## fivefold-coordinated site on GaF3(01-12), reaction Ga(CF3COO)2* + F* + CF3COOH(g) → Ga(CF3COO)3* + HF(g) at a top Ga atom (originally bonded to 5 F), in-plane supercell area: 2.01 nm2
HSE06-D3(BJ)//r²SCAN+rVV10 results
remark: not checked against measurements; a state may be metastable
reaction energy of ligand uptake: 0.84 eV

## alpha-AlF3(11-20), reaction Al(C2H5)* + F* + C2H6(g) → Al(C2H5)2* + HF(g) at a top Al atom (originally bonded to 5 F), in-plane supercell area: 1.39 nm2
RPBE//r²SCAN+rVV10 results
remark: not checked against measurements; a state may be metastable
reaction energy of ligand uptake: 3.49 eV

## amorphous ZrF4 model, reaction Zr(C2H5)* + F* + Zn(C2H5)2(g) → Zr(C2H5)2* + ZnF(C2H5)(g) at a top Zr atom (originally bonded to 6 F), in-plane supercell area: 1.39 nm2
rev-vdW-DF2//r²SCAN+rVV10 results
remark: not checked against measurements; one site of one small amorphous model
reaction energy of ligand uptake: 1.27 eV

## m-ZrO2(-111) fluorinated to 18.0 F per nm², reaction Zr* + F* + NH3(g) → Zr(NH2)* + HF(g) at a top Zr atom (originally bonded to 6 F; already out on the surface, 6.4 Å from its lattice site), after surface restructuring, in a cell of 1.33 nm²
RPBE//r²SCAN+rVV10 results
remark: not checked against measurements; includes a rearrangement of the surface; the surface has many rebuilt forms, and lower ones may exist; the surface is metastable, as it has a lower form
reaction energy of ligand uptake: 2.95 eV